Computed values

r²SCAN predicts that an O atom (bonded to 2 In and 2 Ga; 2.80 Å from the defect) at an O vacancy (charge +2; the missing O was bonded to 2 In and 1 Ga; nearest metals In at 2.1 Å, Ga at 2.2 Å, In at 2.5 Å, In at 2.9 Å and In at 3.1 Å) in amorphous In-Ga mixed oxide with a molar In-to-Ga ratio of 1:2 (remark: such values missed their lab check; a learned potential made the glass; includes a lasting rearrangement of the glass) has a quadrupole coupling C_Q of ¹⁷O of 3.25 MHz and a field-gradient asymmetry η of 0.40.

LAK on r²SCAN geometries predicts that a Zn atom (bonded to 5 O; to 4 O without the defect; 2.53 Å from the defect) at interstitial H (charge -1; as a hydroxyl; nearest metals Zn at 2.5 Å, In at 2.6 Å, In at 2.6 Å, In at 2.7 Å and In at 3.1 Å) in amorphous In-Zn mixed oxide with a molar In-to-Zn ratio of 5:1 (remark: such values missed their lab check; a learned potential made the glass; it may ionize in a larger cell; metals trap two of the electrons, and in HSE06 such forms are almost never as stable as charge +1; includes a lasting rearrangement of the glass) has a quadrupole coupling C_Q of ⁶⁷Zn of 8.3 MHz.